formula; symmetry; system; functional; remark; result; experiment
Nb2Sr3O7; I4/mmm, No. 139; (101) slab; r²SCAN; -; surface energy σ 1.10 J m-2; -
Ir3O7; P21/c; -; r²SCAN; -; bulk elastic modulus 206 GPa; -
Pd2GaSn3; R3m; (01-15) surface; r²SCAN; -; surface energy σ 0.68 J m-2; -
InPt4Er; F-43m, No. 216; -; r²SCAN; -; formation energy per atom -0.88 eV/atom; -
Au; Im-3m, No. 229; -; r²SCAN; -; "ρ 18.56 g/cm3; energy relative to competing phases 22 meV atom⁻¹; cohesive energy 3.37 eV/atom; D(EF) 0.27 per eV per atom"; "Au (Fm-3m): cohesive energy = 366 kJ/mol; Au (native gold, Fm-3m): density = 19.3 g/cm³"
ZrGeSi; Cmcm, No. 63; -; r²SCAN; -; bulk elastic modulus 124 GPa; -
anatase HfO2; I41/amd; -; r²SCAN; -; calculated minimum direct band gap 5.27 eV; HfO2 (phase not stated): smallest direct gap = 5.9 eV
Na2Rb; Fd-3m, No. 227; -; r²SCAN; -; calculated energy gap 0.00 eV; -
Cd4Rb3CsCl12; Pm, No. 6; -; r2SCAN+rVV10; -; formation energy per atom -1.82 eV/atom; -
KGe3P3; Pbam, No. 55; -; r2SCAN+rVV10; -; "elastic shear modulus 21 GPa; Young's modulus 51 GPa"; -
Al5LiTe8; P-42m, No. 111; -; r²SCAN; -; formation energy per atom -0.62 eV/atom; -
Sr16Hf7VO32; P2/m; -; PBE0; -; formation energy per atom -3.23 eV/atom; -
Zr5Hf2B4N4; R3m, No. 160; (0001) slab; r²SCAN; -; surface energy σ 2.14 J m-2; -
Cd2GeSiP4; I-4, No. 82; -; r²SCAN; -; volume per atom 21.8 Å³/atom; -
Bi8Ag7CsF32; Immm, No. 71; -; r2SCAN0; -; magnetization M 0.00 μ_B/atom; -
WCaBa2O6; Fm-3m, No. 225; -; HSE06; -; magnetization M 0.00 μ_B/atom; -
AlTe; P21/c; -; HSE06; -; calculated energy gap 1.45 eV; -
NiHoGe3; Cmmm, No. 65; (101) slab, no spin; r²SCAN; -; work function φ 4.06 eV; -
CdNaAs7O18; R3m, No. 160; -; r2SCAN+rVV10; -; "ρ 5.30 g/cm3; energy relative to competing phases 4 meV atom⁻¹; cohesive energy 4.20 eV/atom"; -
SnScNaO4; P2_1/c, No. 14; elements: metals; r²SCAN; -; minimum site-exchange energy of two unlike atoms -0.08 eV; -
ScGe2VSe6; F222, No. 22; (001) slab; r2SCAN+rVV10; -; surface energy σ 0.44 J m-2; -
MgLi6Te4; Cmcm, No. 63; -; r²SCAN; -; bulk elastic modulus 25 GPa; -
NbO2(NO3); C2/c; -; rev-vdW-DF2; -; volume per atom 12.8 Å³/atom; -
TiZrC2; R-3m, No. 166; -; r²SCAN; -; magnetization M 0.00 μ_B/atom; -
Ir3FeLa2; R-3m, No. 166; -; r²SCAN; -; "elastic shear modulus 51 GPa; Young's modulus 137 GPa"; -
ZnGeN2; P-62m, No. 189; -; r²SCAN; -; bulk elastic modulus 154 GPa; -
Pd6YNaB; F-43m, No. 216; (111) slab; r²SCAN; -; surface energy σ 1.38 J m-2; -
Ni2SiO4 spinel; -; (210) slab; r²SCAN; may be polar; surface energy σ 1.78 J m-2; -
ThTeS; P4/nmm, No. 129; -; r²SCAN; -; bulk elastic modulus 81 GPa; -
NbO5As; P2_1/c, No. 14; -; r²SCAN; -; calculated energy gap 3.81 eV; -
SnAlBiO6; P4_2nm, No. 102; -; r2SCAN+rVV10; -; "elastic shear modulus 98 GPa; Young's modulus 253 GPa"; -
Zn12CdMg11O24; P-3m1, No. 164; -; G₀W₀@r2SCAN; -; calculated G₀W₀ gap 4.40 eV; -